First-principles data

gaseous SeCl(OtBu)⁺ (doublet, cation of: (tert-butoxo)chloroselenium) was studied in ωB97X-D3(BJ) (remark: the ion is at best metastable), where its Se-Cl distance equals 2.090 Å, its Se-O distance equals 1.668 Å and its Cl-Se-O angle equals 108 degrees.